Simulation summary

rev-vdW-DF2 run on OH-terminated amorphous SiO₂ (4.1 OH nm⁻²), band of the umbrella of CH3 bonded to Si (2 modes per cell) at the reacting site after the step O-H* + SiMe3(NMe2) → O-SiMe2(NMe2)* + CH4, 1.5 nm² supercell (remark: not checked against measurements; one small patch, and a learned potential made the glass; the product may have lower forms) finished: infrared intensity (per cell, field normal to the surface) = 27 km/mol
r2SCAN+rVV10//rev-vdW-DF2 run on MoO₂Cl₂ on the (111) surface of molybdenum (remark: the same calculation in rev-vdW-DF2 missed its lab check on binding energies; some starts fell apart, so it may be short-lived) finished: harmonic free energy of adsorption at 10 Pa (200 °C) = -5.37 eV, harmonic free energy of adsorption at 10 Pa (300 °C) = -5.07 eV, harmonic free energy of adsorption at 10 Pa (400 °C) = -4.78 eV
optB88-vdW//rev-vdW-DF2 run on the reaction 2 NiAl(s) + AlH(CH3)2(g) → Ni2Al3(s) + 1/4 C(s) + 7/4 CH4(g) (remark: this method missed its lab check, putting depositions too far uphill) finished: electronic reaction energy = -1.98 eV, reaction free energy with each gas at 1 bar (200 °C) = -1.91 eV, reaction free energy with each gas at 1 bar (300 °C) = -1.92 eV, reaction free energy with each gas at 1 bar (400 °C) = -1.93 eV
r2SCAN ΔSCF on r2SCAN+rVV10 geometries run on clean RuAl(110) surface, surface Al atom (bonded to 6 Ru and 2 Al, and to F of the adsorbate; 0.1 Å above the adsorbate-free surface's top heavy atom) beside reacted SF6 (split into F3S (on Ru), 2 × F (on Al and Ru) and F (on Al)), areal coverage of 1.00 per square nanometer (remark: its lab check passed, but had no case like this; its calibration, in a metal, may not carry over; other products may be lower) finished: core-level Al 2p3/2 binding energy (from the Fermi level, calibrated to one measured line) = 72.26 eV
binary-encounter-Bethe (BEB) theory on Hartree-Fock orbitals with an ωB97M-V threshold run on gaseous GeCl2(NH3), name: amminedichlorogermanium (remark: not checked against measurements) finished: electron-impact ionization rate coefficient (Maxwellian electrons, kT = 2 eV) = 4.2e-16 m³/s, electron-impact ionization rate coefficient (Maxwellian electrons, kT = 3 eV) = 3.3e-15 m³/s, electron-impact ionization rate coefficient (Maxwellian electrons, kT = 5 eV) = 2e-14 m³/s, electron-impact ionization rate coefficient (Maxwellian electrons, kT = 10 eV) = 9.9e-14 m³/s
optB88-vdW//rev-vdW-DF2 run on PF_ads → F_ads + P_ads on NiSi(111), Ni/Si-terminated (remark: not checked against measurements) finished: reaction energy (each species adsorbed separately) = -1.75 eV
rev-vdW-DF2 run on dissociation of adsorbed BH₂OC(CH₃)(CHC(CH₃)(O)) into adsorbed BHOC(CH₃)(CHC(CH₃)(O)) and an adsorbed H atom on the (111) surface of Ni finished: B-H distance in the transition state (breaking bond) = 1.74 Å, magnitude of the transition state's imaginary frequency (rigid slab) = 544 cm-1, net Bader charge on the adsorbate in the transition state = -0.72 e, zero-point correction to the forward barrier = -0.09 eV
ωB97M-V//r2SCAN+rVV10 run on a-HfO₂ with a surface OH coverage of 6.7 per nm², reaction Ru(tmm)(CO)3 → Ru(tmm)(CO)2* + CO (Ru(tmm)(CO)3 = tricarbonyl(trimethylenemethane)ruthenium) at a full inhibitor layer of butylphosphonic acid (bound by BuPO3H2 + OH* → PC4H10O3* + H2O; 3.3 per nm²), 1.19 nm² surface unit cell (remark: not checked against measurements; one patch of a glass that a learned potential made) finished: reaction energy (from the separated reactants to the adsorbed products) = 2.29 eV
DFT-r2SCAN run on amorphous In-Ga-Zn oxide (In:Ga:Zn = 1:1:4), Ga atom (bonded to 5 O; 3.67 Å from the defect) at an O vacancy holding one H (charge +1; as H on metal; the missing O was bonded to 1 In and 3 Zn; nearest metals Zn at 1.9 Å, Zn at 1.9 Å, Zn at 1.9 Å, In at 2.4 Å and Zn at 3.4 Å) (remark: not checked against measurements; a learned potential made the glass; without the cell's charged background, about 0.2 eV higher per unit of positive charge; with the core hole its sign may differ) finished: initial-state Ga 1s binding-energy shift (relative to its element's mean in the defect-free film) = -0.23 eV, initial-state Ga 1s binding-energy shift (relative to the same atom without the defect) = 0.09 eV
DFT-r2SCAN run on RuSi (Pm-3m), F trapped at a vacancy of Si, F next to 8 Ru and 6 Si finished: Bader charge of F = -0.77 e, Bader volume of F = 9.1 Å³
r2SCAN-D4//PBE0-D3(BJ) run on the gas-phase reaction PH2(iBu) → PH3 + Me2C=CH2 (remark: not checked against measurements) finished: reaction enthalpy at 298 K = 77.9 kJ/mol
LAK on r2SCAN geometries run on bulk ZnO (P63mc) in which zirconium occupies 2.78% of the zinc positions (impurity density 1.2×10²¹ cm⁻³), regularly spaced neutral dopants, constrained to the pristine r2SCAN cell, no SO coupling (remark: not checked against measurements) finished: Fermi level above the conduction band edge (undoped host with as many electrons in jellium) = 1.653 eV